crystal  space group  case  theory  remark  result
amorphous In-Ga-Zn oxide (In:Ga:Zn = 5:1:6)  -  O atom (bonded to 1 In and 3 Zn; 3.33 Å from the defect) at interstitial H (charge -1; as H on metal; nearest metals In at 1.9 Å, Zn at 1.9 Å, Zn at 3.0 Å, In at 3.1 Å and In at 3.3 Å)  r²SCAN  such values missed their lab check; a learned potential made the glass; usually not the lowest form at this charge  quadrupole coupling C_Q of ¹⁷O 3.84 MHz; field-gradient asymmetry η 0.28
W(110) with Al in a quarter of its top layer  -  -  r²SCAN+rVV10  the added element's arrangement is assumed  d-band centre of top-layer W relative to the Fermi level 0.07 eV
monoclinic HfO2  -  F–H defect pair (F(i)–H(i)), net spin 1 μB at charge -1 and 0 μB at charge -2, in a metastable form at charge -1  HSE06  one charge is never the lowest (negative U); the pair isn't bound at some charges; such barriers missed their lab check, and real ones can be far lower  classical capture barrier from the configuration-coordinate curves (electron capture at charge -1) 0.08 eV; Marcus capture barrier (electron capture at charge -1) 0.16 eV
wurtzite-type GaN with scandium on 50% of the cation sites, segregated to every second (0001) plane  -  stress-free, Ga24Sc24N48 cell, lowest unconstrained path found for polarization reversal in 48 formula units  HSE06 on r²SCAN+rVV10 geometries  not checked against measurements  switching barrier 63.4 meV per formula unit
gaseous methoxo(methyl)bis(methylcyclopentadienyl)zirconium (Zr(MeCp)2Me(OMe))  -  Zr atom (bonded to O and 11 C), isolated molecule  PBEsol ΔSCF on r²SCAN+rVV10 geometries  its lab check passed, but lacked some of these elements; its calibration, in a metal, may not carry over; less sure for a transition metal in a compound  core-level Zr 3d5/2 binding energy (from the vacuum level, calibrated to one measured line) 185.59 eV
a-InGaZnO (In:Ga:Zn = 3:1:1)  -  O atom (bonded to 4 In; 3.23 Å from the defect) at an O vacancy holding one H (charge -1; as H on metal; the missing O was bonded to 3 In and 1 Ga; nearest metals Ga at 1.7 Å, In at 2.4 Å, In at 2.6 Å, In at 2.9 Å and In at 3.4 Å)  HSE06 on r²SCAN geometries  such values missed their lab check; a learned potential made the glass; it may ionize in a larger cell; metals trap two of the electrons, and in HSE06 such forms are almost never as stable as charge +1; includes a lasting rearrangement of the glass  quadrupole coupling C_Q of ¹⁷O 2.22 MHz
gas-phase reaction Sn(iPr)(NMe2)3 + H2O → Sn(NMe2)3(OH) + C3H8  -  -  ωB97M-V//PBE0-D3(BJ)  not checked against measurements; the barrier from the reactants' complex may be much higher  activation enthalpy at 298 K (one step, from separated reactants) 140.8 kJ/mol; Gibbs energy of activation at 298 K and 1 bar (one step, from separated reactants) 186 kJ/mol; Gibbs energy of activation at 500 K and 1 bar (one step, from separated reactants) 216 kJ/mol; Gibbs energy of activation at 700 K and 1 bar (one step, from separated reactants) 246 kJ/mol
diamond cubic Si  Fd-3m, No. 227  substitutional Ni impurity (NiSi), charge -2, spin 1, about C3v symmetry, nucleus: Si with 4 Si at 2.35 to 2.36 Å, 6.02 Å from the atom with the most spin, mean of 3 alike  HSE06  the isotropic part lacks core polarization  principal ²⁹Si hyperfine value (smallest in size) -3.68 MHz; principal ²⁹Si hyperfine value (middle in size) -3.75 MHz; principal ²⁹Si hyperfine value (largest in size) -5.28 MHz
Cl-atom loss on electron ionization of gaseous GeCl2(OH)2 (products: GeCl(OH)2⁺ + Cl + 2 e⁻)  -  -  B2GP-PLYP-D3(BJ)//ωB97X-D3(BJ)  not checked against measurements  thermochemical threshold energy at 0 K 11.90 eV
gaseous SiOI  -  name: iodooxosilicon  ωB97M-V//ωB97X-D3(BJ)  -  change in the cation's energy on relaxing from the neutral's geometry -0.84 eV; change in the anion's energy on relaxing from the neutral's geometry -0.63 eV
AlOF in amorphous form  -  reaction Al* + 3 F* + 3 H(Me2amd)(g) → Al vacancy + Al(Me2amd)3(g) + 3 HF(g) (Me2amd = N,N'-dimethylacetamidinate) at a top Al atom (originally bonded to 4 F and 2 O), in a rebuilt form of the surface, 1.39 nm² cell  RPBE//r²SCAN+rVV10  r2SCAN+rVV10 missed its lab check on which materials etch; one site of one small amorphous model  overall reaction energy per atom removed 4.59 eV
amorphous form of Ga2O3  -  O atom (bonded to 3 Ga; to 4 Ga without the defect; 3.35 Å from the defect) at interstitial H (charge +1; as a hydroxyl; nearest metals Ga at 2.5 Å, Ga at 2.6 Å, Ga at 2.6 Å, Ga at 3.2 Å and Ga at 3.3 Å)  HSE06 on r²SCAN geometries  such values missed their lab check; a learned potential made the glass  quadrupole coupling C_Q of ¹⁷O 3.48 MHz
Ru  Fm-3m, No. 225  hexagonal stacking inclusion, four layers thick, on (111), both faces together  PBEsol on r²SCAN geometries  not checked against measurements  fault energy -1127 mJ/m²
a-InGaZnO (In:Ga:Zn = 4:2:3)  -  In atom (neighbours O at 2.06, 2.16, 2.18 and 2.29 Å; nearest metal Zn at 3.00 Å; 2.11 Å from the defect) with the most spin in its sphere at an O vacancy (charge +1; the missing O was bonded to 3 In and 1 Zn; nearest metals Zn at 2.0 Å, In at 2.1 Å, In at 2.6 Å, In at 3.1 Å and Zn at 3.6 Å)  LAK on r²SCAN geometries  a learned potential made the glass; it may ionize in a larger cell; this form is never the stable one in HSE06  net s spin on the atom (in its PAW sphere) 0.091 electrons; net p spin on the atom (in its PAW sphere) 0.050 electrons; net d spin on the atom (in its PAW sphere) 0.006 electrons
RuH2Cl⁺(g) dissociating from its rearranged geometry to RuHCl(g) and H⁺(g)  -  -  ωB97M-V//ωB97X-D3(BJ)  not checked against measurements; a ground state's spin is unsure  dissociation energy at 0 K 7.77 eV
β-Si3N4  -  Al-for-Si substitution (AlSi), in its lowest form at each charge  r²SCAN  not checked against measurements  relaxation volume (charge 0) 4.8 Å³